formula & space group & system & theory & remark & result \\
\hline
LiCoPO4 (lithium cobalt phosphate) & C2/c & neutral point defect P(Co), 42-atom supercell & PBEsol0 & - & calculated occupied-unoccupied gap 1.190 eV; total spin moment per cell 14 μB; maximum local spin moment 2.696 μB \\
wolframite-type MoNiO$_{4}$ & #13 & substitutional gold impurity at the nickel site, 1 in every 4 substituted & HISS & not the ground state & calculated occupied-unoccupied gap 1.522 eV; total spin moment per cell 7 μB; maximum local spin moment 1.770 μB \\
Cu$_{2}$OSc$_{6}$ & #14 & substitutional cobalt impurity at the copper site, 1 in every 8 substituted & HSE06 & - & calculated occupied-unoccupied gap 0.000 eV \\
CaCoS2O8 & C2/m & - & vdW-DF2 & - & calculated occupied-unoccupied gap 0.832 eV \\
orthorhombic CuGeO$_{3}$ & - & substitutional bismuth impurity at the germanium site, dopant: Bi, 12.5% & r²SCANh & not the ground state & calculated occupied-unoccupied gap 1.181 eV; total spin moment per cell 7 μB; maximum local spin moment 0.730 μB \\
La2PbTiO6 & R3 & P substituting for O (site 1 of 2), 1 in 24 & HISS & - & calculated occupied-unoccupied gap 1.920 eV; total spin moment per cell 1 μB; maximum local spin moment 0.353 μB \\
CrMoO$_{7}$V & #2 & substitutional titanium impurity at the chromium site, 1 in every 4 substituted & r²SCAN+rVV10 & - & calculated occupied-unoccupied gap 0.475 eV \\
ordered TiFeRhGa$_{0.5}$Al$_{0.5}$ & #115 & - & LDA & - & calculated occupied-unoccupied gap 0.000 eV \\
In3GaAl3P7 & Cm & neutral P vacancy (site 3 of 7), 42-atom cell & DD-r²SCANH & - & calculated occupied-unoccupied gap 0.000 eV; maximum local spin moment 0.127 μB \\
HCuTlSO5 & P21/m & - & HSE06 & - & calculated occupied-unoccupied gap 3.775 eV; maximum local spin moment 0.769 μB \\
Ba$_{4}$CoO$_{8}$Ta & #65 & - & PBEsol & - & calculated occupied-unoccupied gap 0.450 eV \\
Sb$_{4}$Se$_{3}$ & #166 & - & r²SCAN+D3(BJ) & - & calculated occupied-unoccupied gap 0.000 eV \\
ordered Sn$_{0.0625}$Ge$_{0.75}$Si$_{0.1875}$ & #156 & - & HSEsol & - & calculated occupied-unoccupied gap 0.070 eV \\
In3GaTeSe3 & Cm & Br substituting for Te (next to 3 In), 1 in 6 & rVV10 & - & calculated occupied-unoccupied gap 0.000 eV \\
MgCd2SnO4 & Amm2 & neutral Mg interstitial, 32-atom cell & rVV10 & - & calculated occupied-unoccupied gap 0.000 eV \\
AgBaBi & #194 & substitutional calcium impurity at the barium site, 1 in every 8 substituted & HSE12 & - & calculated occupied-unoccupied gap 0.000 eV \\
Mo$_{3}$NZn$_{2}$ & #213 & - & HSE06 & - & calculated occupied-unoccupied gap 0.000 eV \\
fergusonite LaNbO4 & C2/c & Zn substituting for Nb, 1 in 4 & DD-RSH-CAM & - & calculated occupied-unoccupied gap 1.175 eV; total spin moment per cell 3 μB; maximum local spin moment 0.915 μB \\
B2 ScIr & Pm-3m & neutral Sc-on-Ir antisite, 32-atom cell & PBEsol & - & calculated occupied-unoccupied gap 0.000 eV \\
ordered W$_{0.5}$Mo$_{0.5}$S$_{0.5}$Te$_{1.5}$ & #156 & substitutional phosphorus impurity at the sulfur site (next to 3 Mo), 1 in every 6 substituted & HSE06 & - & calculated occupied-unoccupied gap 0.000 eV \\
AgCNS & #58 & substitutional mercury impurity at the silver site, 1 in every 8 substituted & DD-r²SCANH & - & calculated occupied-unoccupied gap 1.830 eV; total spin moment per cell 1 μB; maximum local spin moment 0.302 μB \\
AlAs$_{6}$In$_{5}$ & #6 & neutral arsenic interstitial, supercell of 24 atoms & HSE06 & - & calculated occupied-unoccupied gap 0.000 eV \\
ordered HgS$_{0.25}$Se$_{0.5}$Te$_{0.25}$ & #121 & neutral interstitial hydrogen, supercell of 32 atoms & r²SCAN & - & calculated occupied-unoccupied gap 0.000 eV \\
Hg2Zn2SeTe3 & R3m & As substituting for Se, 1 in 4 & r²SCAN & - & calculated occupied-unoccupied gap 0.000 eV \\